Calculations on niobium grain-boundary diffusion along the CSL Σ5 (310)[001] symmetric tilt boundary in face-centred cubic rhodium with GGA-PBEsol (remark: the same calculation in r2SCAN missed its lab check) yield an activation energy including any defect formation (along [1-30]) of 1.86 eV.
With RPBE, we obtain for Cl diffusion along the Σ13 (510)[001] symmetric tilt grain boundary in fcc Cu (remark: the same calculation in r2SCAN missed its lab check) an activation energy including any defect formation (along [001]) of 0.93 eV, an activation energy including any defect formation (along [1-50]) of 1.98 eV, an activation energy in the easiest direction minus the bulk's of -0.31 eV and an activation energy in the easiest direction minus the bulk's, plus the segregation energy of -1.78 eV.
Calculations on Sn diffusion along the Σ11 symmetric tilt grain boundary of fcc Ir with boundary plane (113) and tilt axis [1-10] with r²SCAN (remark: this method missed its lab check) yield an activation energy including any defect formation (along [1-10]) of 2.54 eV, an activation energy including any defect formation (along [33-2]) of 3.56 eV, an activation energy in the easiest direction minus the bulk's of -1.34 eV and an activation energy in the easiest direction minus the bulk's, plus the segregation energy of -1.78 eV.
With r²SCAN, we obtain for interphase-boundary diffusion of N along coincidence-matched Ru(0001)/Ti-terminated TiN(111) (commensurate 16:13 interface supercell, rotated 13.9°, TiN strained 0.3%/0.3%) (remark: this method missed its lab check; an idealized interface) an activation energy including any defect formation (along [2-1-10]) of 2.56 eV, an activation energy including any defect formation (along [01-10]) of 2.56 eV, an activation energy in the easiest direction minus the bulk's of 1.56 eV and an activation energy in the easiest direction minus the bulk's, plus the segregation energy of -1.47 eV.
With r²SCAN, we obtain for Ag diffusion along the (10-12)[1-210] symmetric tilt grain boundary in hcp Ru (remark: this method missed its lab check) an activation energy including any defect formation (along [1-210]) of 3.68 eV, an activation energy including any defect formation (along [10-1-1]) of 4.35 eV, an activation energy in the easiest direction minus the bulk's of -1.12 eV and an activation energy in the easiest direction minus the bulk's, plus the segregation energy of -1.75 eV.
Calculations on Ag diffusion along the Σ = 5 symmetrical [001] tilt boundary on the (310) plane in body-centred cubic Mo with GGA-PBEsol (remark: the same calculation in r2SCAN missed its lab check) yield an activation energy including any defect formation (along [001]) of 2.45 eV, an activation energy including any defect formation (along [1-30]) of 2.62 eV, an activation energy in the easiest direction minus the bulk's of -1.35 eV and an activation energy in the easiest direction minus the bulk's, plus the segregation energy of -2.02 eV.
With RPBE, we obtain for Cl diffusion along the coincidence interface of Cu(111) with Si-terminated 3C-SiC(111) (commensurate 13:9 interface supercell, rotated 13.9°, SiC strained -1.4%/-1.4%) (remark: the same calculation in r2SCAN missed its lab check; an idealized interface) an activation energy including any defect formation (along [-101]) of 2.36 eV, an activation energy including any defect formation (along [1-21]) of 2.36 eV, an activation energy in the easiest direction minus the bulk's of 1.12 eV and an activation energy in the easiest direction minus the bulk's, plus the segregation energy of -0.35 eV.
Calculations on Cu self-diffusion along the coincidence interface of Cu(111) with Ti-terminated TiN(111) (commensurate 4:3 interface supercell, rotated 30°, TiN strained -2.4%/-2.4%) with RPBE (remark: the same calculation in r2SCAN missed its lab check; an idealized interface) yield an activation energy including any defect formation (along [-101]) of 1.27 eV, an activation energy including any defect formation (along [1-21]) of 1.27 eV and an activation energy in the easiest direction minus the bulk's of -0.42 eV.
With RPBE, we obtain for O diffusion in bulk bcc Ta (remark: the same calculation in r2SCAN missed its lab check) an activation energy including any defect formation of 0.89 eV.
With GGA-PBEsol, we obtain for S diffusion along the coincidence interface of Rh(111) with TiN(001) (commensurate 16:11 interface supercell, rotated 4.3°, TiN strained 2.4%/-0.8%) (remark: the same calculation in r2SCAN missed its lab check; an idealized interface) an activation energy including any defect formation (along [-101]) of 1.76 eV, an activation energy including any defect formation (along [1-21]) of 1.76 eV, an activation energy in the easiest direction minus the bulk's of -0.74 eV and an activation energy in the easiest direction minus the bulk's, plus the segregation energy of -2.08 eV.
With r²SCAN, we obtain for Cu self-diffusion along the coincidence interface of Cu(111) with Ta-terminated trigonal Ta2N(0001) (commensurate 13:9 interface supercell, rotated 13.9°, Ta2N strained -1.2%/-1.2%) (remark: this method missed its lab check; an idealized interface) an activation energy including any defect formation (along [-101]) of 1.44 eV, an activation energy including any defect formation (along [1-21]) of 1.44 eV and an activation energy in the easiest direction minus the bulk's of -0.53 eV.
With RPBE, we obtain for Zr diffusion along the coincidence interface of Mo(110) with Ti-terminated TiN(111) (matched at 14:13 surface cells, rotated by 0.8°, TiN strained by 0.2% and -2.7%) (remark: the same calculation in r2SCAN missed its lab check; an idealized interface) an activation energy including any defect formation (along [-111]) of 3.88 eV, an activation energy including any defect formation (along [1-12]) of 3.88 eV, an activation energy in the easiest direction minus the bulk's of -0.02 eV and an activation energy in the easiest direction minus the bulk's, plus the segregation energy of 0.11 eV.